Computed values

Interstitial Ag in monoclinic HfO2 [P21/c] (charge +2, spin 1/2, about Ci symmetry, nucleus: Ag with 4 O at 2.07 Å and 2 Hf at 2.59 Å, part of the defect and with the most spin) was studied in hybrid DFT (HSE06) (remark: transition-metal guests' couplings missed their lab check; the orbital term is left out, and may be large), where its anisotropic ¹⁰⁷Ag hyperfine constant b (A_∥ = a + 2b) equals 29.8 MHz.